First-principles data

Sc2O2Se (I4/mmm), I substituting for Se, 1 in 5; AM05 (remark: doubtful: it includes the strain energy of another functional's geometry); substitutional energy 1.09 eV
MnCo<sub>2</sub> (P-3m1, no. 164), (0001) facet, slab thickness = 6.0 Å; PBE (remark: doubtful); work function φ 4.48 eV